First-principles data

| Compound | System | Functional | Remark | CBM depth below vacuum [eV] |
|---|---|---|---|---|
| GeS (germanium(II) sulfide) | freestanding sheet, uniaxial Δa/a0 = +1.5%, with a the shortest lattice vector | DFT (r2SCAN) | - | 3.27 |
| InSe (indium(II) selenide) | freestanding sheet, isotropic in-plane strain of +1% | HSE06@PBE | - | 3.40 |
| CdBrI | freestanding sheet, isotropic in-plane strain of +0.8% | WC | doubtful | 3.77 |
| Sn2GeMgO4 | freestanding sheet | revPBE | doubtful | 1.92 |